With rev-vdW-DF2, we obtain for the reaction Mo((CH3)3CN)2(NH)* → Mo((CH3)3CNH)((CH3)3CN)N* on Mo/N-terminated β-Mo2N(001) a N-H bond length in the transition state (breaking bond) of 1.35 Å, a N-H bond length in the transition state (forming bond) of 1.42 Å, a magnitude of the TS imaginary frequency with the slab atoms held fixed of 1724 cm⁻¹, a Q_ads^TS (Bader, net) of -1.22 e and a ΔZPE‡ (forward) of -0.15 eV.
Calculations on the dissociation of adsorbed CH₂C(CH₂)NH₂ into adsorbed CH₂C(CH₂)NH and H on Ni/Si-terminated NiSi(010) (b < a < c setting) with rev-vdW-DF2 yield a N-H bond length in the transition state (breaking bond) of 1.41 Å, a magnitude of the TS imaginary frequency with the slab atoms held fixed of 1386 cm⁻¹, a Q_ads^TS (Bader, net) of -1.15 e and a ΔZPE‡ (forward) of -0.21 eV.
Calculations on the reaction CNH2* → CNH* + H* on Al-terminated Ni2Al3(10-11) with rev-vdW-DF2 yield a N-H bond length in the transition state (breaking bond) of 1.60 Å, a magnitude of the TS imaginary frequency with the slab atoms held fixed of 1331 cm⁻¹, a Q_ads^TS (Bader, net) of -2.99 e and a ΔZPE‡ (forward) of -0.25 eV.
With rev-vdW-DF2, we obtain for NH₃* + Cl* → NH₂* + HCl* over Si/Ti-terminated C54-TiSi₂(131), axes labelled so that a < b < c (remark: freeing the products takes more than this barrier; a reactant or product has no intact minimum) a N-H bond length in the transition state (breaking bond) of 2.17 Å, a H-Cl bond length in the transition state (forming bond) of 1.31 Å, a magnitude of the TS imaginary frequency with the slab atoms held fixed of 362 cm⁻¹, a Q_ads^TS (Bader, net) of -0.63 e and a ΔZPE‡ (forward) of -0.14 eV.
Calculations on the reaction Hf(N(CH3)2)3(NH3)* → Hf(N(CH3)2)3(NH2)* + H* on Hf/N-terminated HfN(100) with rev-vdW-DF2 (remark: the barrier may be too low, as DFT didn't follow the whole path) yield a N-H bond length in the transition state (breaking bond) of 1.28 Å, a magnitude of the TS imaginary frequency with the slab atoms held fixed of 1135 cm⁻¹, a Q_ads^TS (Bader, net) of -0.79 e and a ΔZPE‡ (forward) of -0.08 eV.
Calculations on NH₂NH(ads) → NH₂N(ads) + H(ads) on the Ir(100) surface with rev-vdW-DF2 yield a N-H bond length in the transition state (breaking bond) of 1.38 Å, a magnitude of the TS imaginary frequency with the slab atoms held fixed of 1416 cm⁻¹, a Q_ads^TS (Bader, net) of -0.21 e and a ΔZPE‡ (forward) of -0.27 eV.